Calculations on a surface W atom (bonded to 10 W, and to 2 Cl of the adsorbate; 0.1 Å above the adsorbate-free surface's top heavy atom) beside reacted PCl3 (split into P (on W) and 3 × Cl (on W)) on W(110) (clean surface) (areal coverage of 0.88 per square nanometer) with PBEsol ΔSCF on r²SCAN+rVV10 geometries (remark: its lab check passed, but had no case like this; other products may be lower) yield an E$_{B}$(W 4f7/2) (E$_{F}$ = 0, calibrated to one experimental line) of 31.40 eV and a XPS chemical shift of W 4f7/2 from the substrate component of 0.01 eV.